Compound & System & Functional & Remark & Result \\
\hline
low-density non-crystalline InGaZnO$_4$ (mass density 5.53 g/cm³) & In atom (neighbours O at 2.09, 2.15, 2.18, 2.20, 2.25 and 2.26 Å; nearest metal Ga at 2.79 Å; 4.91 Å from the defect) at an O vacancy holding one H (charge 0; as H on metal; the missing O was bonded to 2 In and 1 Zn; nearest metals In at 1.9 Å, In at 2.3 Å, Zn at 2.4 Å, In at 3.2 Å and Zn at 3.3 Å) & HSE06 on r2SCAN geometries & not checked against measurements; a learned potential made the glass; this method's Ga and In couplings were 30 to 70% too small in two measured radicals; the isotropic part lacks core polarization; this form is never the stable one in HSE06 & ¹¹⁵In Fermi contact hyperfine coupling 70.2 MHz; principal ¹¹⁵In hyperfine coupling constant of least magnitude 69.1 MHz; intermediate-magnitude principal value of the ¹¹⁵In hyperfine tensor 69.7 MHz; ¹¹⁵In A-tensor principal value (largest by absolute value) 71.7 MHz \\
a-InZnO (In:Zn = 1:2) & In atom (neighbours O at 2.10, 2.10, 2.10 and 2.26 Å; nearest metal Zn at 2.89 Å; 1.81 Å from the defect) with the most spin in its sphere at an O vacancy (charge +1; the missing O was bonded to 1 In and 3 Zn; nearest metals Zn at 1.7 Å, In at 1.8 Å, Zn at 2.2 Å, Zn at 2.7 Å and In at 3.2 Å) & LAK on r2SCAN geometries & not checked against measurements; a learned potential made the glass; it may ionize in a larger cell; the isotropic part lacks core polarization; this form is never the stable one in HSE06 & ¹¹⁵In Fermi contact hyperfine coupling 1867 MHz; principal ¹¹⁵In hyperfine coupling constant of least magnitude 1811 MHz; intermediate-magnitude principal value of the ¹¹⁵In hyperfine tensor 1815 MHz; ¹¹⁵In A-tensor principal value (largest by absolute value) 1975 MHz \\
a-InZnO (In:Zn = 1:1) & In atom (neighbours O at 2.05, 2.14, 2.17, 2.23 and 2.42 Å; H at 2.12 Å; nearest metal Zn at 3.03 Å; 2.12 Å from the defect) at an O vacancy holding two H (charge +1; as two H on metals; the missing O was bonded to 2 In and 1 Zn; nearest metals Zn at 1.8 Å, In at 2.1 Å, In at 2.2 Å, In at 3.2 Å and In at 3.4 Å) & HSE06 on r2SCAN geometries & a learned potential made the glass; the structure isn't a minimum in HSE06; this method's Ga and In couplings were 30 to 70% too small in two measured radicals; the isotropic part lacks core polarization; this form is never the stable one in HSE06 & ¹¹⁵In Fermi contact hyperfine coupling -59.2 MHz; principal ¹¹⁵In hyperfine coupling constant of least magnitude -55.4 MHz; intermediate-magnitude principal value of the ¹¹⁵In hyperfine tensor -60.1 MHz; ¹¹⁵In A-tensor principal value (largest by absolute value) -62.2 MHz \\
a-InGaO (In:Ga = 1:2) & metal with the most spin at an O vacancy (charge +1) & LAK on r2SCAN geometries & not checked against measurements; a learned potential made the glass; the isotropic part lacks core polarization; such forms are almost never the stable ones; some sites may ionize in a larger cell & isotropic ¹¹⁵In hyperfine coupling (mean over 6 sites where that is In) 3603 MHz; isotropic part of the ¹¹⁵In hyperfine tensor (lowest across 6 sites where the atom concerned is In) 1628 MHz; A$_{iso}$(¹¹⁵In) (max. of 6 sites where that metal is In) 6302 MHz; scatter (1σ) of the isotropic ¹¹⁵In hyperfine coupling (over 6 sites where that is In) 1849 MHz; isotropic ⁶⁹Ga hyperfine coupling (mean over 19 sites where that is Ga) 1944 MHz; isotropic ⁶⁹Ga hyperfine coupling (lowest of 19 sites where that is Ga) 977 MHz \\
a-InGaO (In:Ga = 1:5) & In atom (neighbours O at 2.06, 2.11, 2.15, 2.17 and 2.29 Å; nearest metal Ga at 3.15 Å; 2.58 Å from the defect) at an O vacancy (charge +1; the missing O was bonded to 1 In and 2 Ga; nearest metals Ga at 1.5 Å, Ga at 2.5 Å, In at 2.6 Å, In at 3.4 Å and Ga at 3.6 Å) & r2SCAN & not checked against measurements; a learned potential made the glass; this method's Ga and In couplings were 30 to 70% too small in two measured radicals; the isotropic part lacks core polarization; this form is never the stable one in HSE06 & ¹¹⁵In Fermi contact hyperfine coupling 145 MHz; principal ¹¹⁵In hyperfine coupling constant of least magnitude 140 MHz; intermediate-magnitude principal value of the ¹¹⁵In hyperfine tensor 141 MHz; ¹¹⁵In A-tensor principal value (largest by absolute value) 154 MHz \\
In-Ga-Zn oxide (amorphous, 4:2:3 metal atomic ratio) & In atom (neighbours O at 2.05, 2.15, 2.15, 2.18 and 2.25 Å; nearest metal Zn at 3.00 Å; 5.08 Å from the defect) at an O vacancy (charge +1; the missing O was bonded to 1 In, 1 Ga and 2 Zn; nearest metals Ga at 1.9 Å, Zn at 2.2 Å, Zn at 2.2 Å, In at 2.9 Å and Ga at 3.2 Å) & r2SCAN & not checked against measurements; a learned potential made the glass; this method's Ga and In couplings were 30 to 70% too small in two measured radicals; the isotropic part lacks core polarization; this form is never the stable one in HSE06 & ¹¹⁵In Fermi contact hyperfine coupling 60.2 MHz; principal ¹¹⁵In hyperfine coupling constant of least magnitude 58.8 MHz; intermediate-magnitude principal value of the ¹¹⁵In hyperfine tensor 59.1 MHz; ¹¹⁵In A-tensor principal value (largest by absolute value) 62.7 MHz \\
In-Ga-Zn oxide (amorphous, 4:1:1 metal atomic ratio) & In atom (neighbours O at 2.11, 2.13, 2.15, 2.18 and 2.19 Å; nearest metal In at 3.01 Å; 2.7 Å from the defect) at an O vacancy (charge +1; the missing O was bonded to 3 In; nearest metals In at 1.8 Å, In at 2.3 Å, In at 2.7 Å, In at 3.8 Å and In at 3.9 Å) & HSE06 on r2SCAN geometries & not checked against measurements; a learned potential made the glass; it may ionize in a larger cell; this method's Ga and In couplings were 30 to 70% too small in two measured radicals; the isotropic part lacks core polarization; this form is never the stable one in HSE06 & ¹¹⁵In Fermi contact hyperfine coupling 190 MHz; principal ¹¹⁵In hyperfine coupling constant of least magnitude 183 MHz; intermediate-magnitude principal value of the ¹¹⁵In hyperfine tensor 183 MHz; ¹¹⁵In A-tensor principal value (largest by absolute value) 205 MHz \\
In-Ga-Zn oxide (amorphous, 2:1:3 metal atomic ratio) & In atom (neighbours O at 2.11, 2.13, 2.16, 2.19 and 2.19 Å; nearest metal Zn at 2.93 Å; 2.36 Å from the defect) at an O vacancy (charge +1; the missing O was bonded to 2 In and 2 Zn; nearest metals In at 1.9 Å, Zn at 2.1 Å, In at 2.4 Å, Zn at 2.5 Å and Zn at 3.5 Å) & HSE06 on r2SCAN geometries & not checked against measurements; a learned potential made the glass; this method's Ga and In couplings were 30 to 70% too small in two measured radicals; the isotropic part lacks core polarization; this form is never the stable one in HSE06 & ¹¹⁵In Fermi contact hyperfine coupling 67.8 MHz; principal ¹¹⁵In hyperfine coupling constant of least magnitude 60.3 MHz; intermediate-magnitude principal value of the ¹¹⁵In hyperfine tensor 61.9 MHz; ¹¹⁵In A-tensor principal value (largest by absolute value) 81.1 MHz \\
In-Ga-Zn oxide (amorphous, 2:1:2 metal atomic ratio) & In atom (neighbours O at 2.07, 2.19, 2.26 and 2.61 Å; nearest metal Zn at 2.89 Å; 2.74 Å from the defect) with the most spin in its sphere at an O vacancy holding one H (charge 0; as H on metal; the missing O was bonded to 1 In, 1 Ga and 1 Zn; nearest metals Ga at 1.8 Å, Zn at 1.9 Å, In at 2.7 Å, Zn at 3.0 Å and Zn at 3.3 Å) & LAK on r2SCAN geometries & not checked against measurements; a learned potential made the glass; it may ionize in a larger cell; the isotropic part lacks core polarization; this form is never the stable one in HSE06 & ¹¹⁵In Fermi contact hyperfine coupling 6950 MHz; principal ¹¹⁵In hyperfine coupling constant of least magnitude 6859 MHz; intermediate-magnitude principal value of the ¹¹⁵In hyperfine tensor 6864 MHz; ¹¹⁵In A-tensor principal value (largest by absolute value) 7127 MHz \\
amorphous In-Zn oxide (In:Zn = 2:1) & In atom (neighbours O at 2.08, 2.08, 2.09 and 2.16 Å; nearest metal In at 3.17 Å; 2.12 Å from the defect) at an O vacancy (charge +1; the missing O was bonded to 3 In; nearest metals In at 1.9 Å, In at 2.1 Å, In at 2.2 Å, Zn at 3.5 Å and Zn at 3.6 Å) & r2SCAN & not checked against measurements; a learned potential made the glass; the structure isn't a minimum in HSE06; it may ionize in a larger cell; this method's Ga and In couplings were 30 to 70% too small in two measured radicals; the isotropic part lacks core polarization; this form is never the stable one in HSE06 & ¹¹⁵In Fermi contact hyperfine coupling 530 MHz; principal ¹¹⁵In hyperfine coupling constant of least magnitude 512 MHz; intermediate-magnitude principal value of the ¹¹⁵In hyperfine tensor 514 MHz; ¹¹⁵In A-tensor principal value (largest by absolute value) 563 MHz \\
In-Ga-Zn oxide (amorphous, 3:1:1 metal atomic ratio) & In atom (neighbours O at 2.11, 2.15, 2.18 and 2.19 Å; nearest metal Zn at 2.96 Å; 2.11 Å from the defect) at an O vacancy holding one H (charge 0; as H on metal; the missing O was bonded to 3 In; nearest metals In at 1.9 Å, In at 2.1 Å, In at 2.5 Å, Zn at 2.6 Å and In at 3.6 Å) & LAK on r2SCAN geometries & not checked against measurements; a learned potential made the glass; the isotropic part lacks core polarization; this form is never the stable one in HSE06 & ¹¹⁵In Fermi contact hyperfine coupling 1675 MHz; principal ¹¹⁵In hyperfine coupling constant of least magnitude 1599 MHz; intermediate-magnitude principal value of the ¹¹⁵In hyperfine tensor 1602 MHz; ¹¹⁵In A-tensor principal value (largest by absolute value) 1823 MHz \\
amorphous In-Zn oxide (In:Zn = 5:1) & In atom (neighbours O at 2.01, 2.07, 2.08 and 2.13 Å; nearest metal In at 3.19 Å; 2.87 Å from the defect) at an O vacancy (charge +1; the missing O was bonded to 3 In and 1 Zn; nearest metals In at 1.7 Å, Zn at 2.4 Å, In at 2.7 Å, In at 2.9 Å and In at 2.9 Å) & LAK on r2SCAN geometries & not checked against measurements; a learned potential made the glass; it may ionize in a larger cell; the isotropic part lacks core polarization; this form is never the stable one in HSE06 & ¹¹⁵In Fermi contact hyperfine coupling 149 MHz; principal ¹¹⁵In hyperfine coupling constant of least magnitude 148 MHz; intermediate-magnitude principal value of the ¹¹⁵In hyperfine tensor 149 MHz; ¹¹⁵In A-tensor principal value (largest by absolute value) 151 MHz \\
In-Ga-Zn oxide (amorphous, 1:2:1 metal atomic ratio) & In atom (neighbours O at 2.07, 2.08, 2.12, 2.14 and 2.18 Å; nearest metal Zn at 2.87 Å; 5.19 Å from the defect) at an O vacancy holding one H (charge 0; as H on metal; the missing O was bonded to 1 In and 2 Ga; nearest metals Ga at 1.9 Å, In at 2.6 Å, Ga at 2.7 Å, In at 3.0 Å and In at 3.6 Å) & LAK on r2SCAN geometries & not checked against measurements; a learned potential made the glass; the isotropic part lacks core polarization; this form is never the stable one in HSE06 & ¹¹⁵In Fermi contact hyperfine coupling 7.4 MHz; principal ¹¹⁵In hyperfine coupling constant of least magnitude 1.9 MHz; intermediate-magnitude principal value of the ¹¹⁵In hyperfine tensor 3.3 MHz; ¹¹⁵In A-tensor principal value (largest by absolute value) 16.9 MHz \\
amorphous In-Ga-Zn oxide (In:Ga:Zn = 1:4:1) & In atom (neighbours O at 2.03, 2.08, 2.11, 2.13 and 2.16 Å; nearest metal Ga at 2.85 Å; 4.74 Å from the defect) at an O vacancy holding one H (charge 0; as H on metal; the missing O was bonded to 1 In, 1 Ga and 1 Zn; nearest metals Ga at 1.7 Å, In at 1.8 Å, Zn at 2.1 Å, Ga at 3.5 Å and Zn at 3.6 Å) & r2SCAN & not checked against measurements; a learned potential made the glass; it may ionize in a larger cell; this method's Ga and In couplings were 30 to 70% too small in two measured radicals; the isotropic part lacks core polarization; this form is never the stable one in HSE06 & ¹¹⁵In Fermi contact hyperfine coupling 92.1 MHz; principal ¹¹⁵In hyperfine coupling constant of least magnitude 89.3 MHz; intermediate-magnitude principal value of the ¹¹⁵In hyperfine tensor 89.8 MHz; ¹¹⁵In A-tensor principal value (largest by absolute value) 97.2 MHz \\
a-InZnO (In:Zn = 1:5) & In atom (neighbours O at 2.07, 2.07, 2.09, 2.12 and 2.50 Å; nearest metal Zn at 3.13 Å; 3.57 Å from the defect) at interstitial H (charge 0; as H on metal; nearest metals Zn at 1.7 Å, Zn at 1.7 Å, Zn at 2.6 Å, Zn at 2.8 Å and Zn at 2.9 Å) & HSE06 on r2SCAN geometries & a learned potential made the glass; this method's Ga and In couplings were 30 to 70% too small in two measured radicals; the isotropic part lacks core polarization; this form is never the stable one in HSE06 & ¹¹⁵In Fermi contact hyperfine coupling -27.9 MHz; principal ¹¹⁵In hyperfine coupling constant of least magnitude -27.5 MHz; intermediate-magnitude principal value of the ¹¹⁵In hyperfine tensor -27.6 MHz; ¹¹⁵In A-tensor principal value (largest by absolute value) -28.7 MHz \\
In-Ga-Zn oxide (amorphous, 3:2:1 metal atomic ratio) & In atom (neighbours O at 2.15, 2.15, 2.15 and 2.31 Å; H at 2.19 Å; nearest metal Ga at 2.89 Å; 1.83 Å from the defect) at an O vacancy holding one H (charge 0; as H on metal; the missing O was bonded to 1 In, 2 Ga and 1 Zn; nearest metals In at 1.8 Å, Ga at 2.0 Å, Zn at 2.2 Å, Ga at 2.5 Å and Ga at 3.5 Å) & LAK on r2SCAN geometries & not checked against measurements; a learned potential made the glass; it may ionize in a larger cell; the isotropic part lacks core polarization; this form is never the stable one in HSE06 & ¹¹⁵In Fermi contact hyperfine coupling 1224 MHz; principal ¹¹⁵In hyperfine coupling constant of least magnitude 1170 MHz; intermediate-magnitude principal value of the ¹¹⁵In hyperfine tensor 1178 MHz; ¹¹⁵In A-tensor principal value (largest by absolute value) 1323 MHz \\